When Al4As3GaP2 (R3m) is calculated with r²SCAN, the effective mass of electrons is 0.33 m0.

When AuCa2N (R-3m) is calculated with r²SCAN, the effective mass of electrons is 0.17 m0.